Compound & Space group & System & Method & Remark & Hole mass (harmonic mean over directions) [m_e] \\
\hline
hafnium trisulfide & P2$_{1}$/m & -1.5% uniaxial strain along [100] & GLLB-SC & - & 0.760 \\
C$_{34}$H$_{44}$ & P$\bar{1}$ & at 1 GPa & r2SCAN+D3(BJ) & doubtful & 5.867 \\
MgIn$_{2}$HfN$_{4}$ & P2/m & - & LAK & - & 0.511 \\
Zn$_{6}$S$_{2}$Te$_{3}$Se & P1 & at 1 GPa & GGA-PBEsol & - & 0.261 \\